Q: What does r2SCAN give for NbTi3O8 (niobium titanium oxide) (Pmm2) ((100) biaxial strain, ε∥ = +4.5%, ε⊥ = 0)?
A: The density of states within about 0.4 eV of the Fermi level is 0.565 states/eV per atom, the energy relative to the unstrained cell is 56.29 meV/atom and the mean in-plane stress, positive in tension is 10.71 GPa.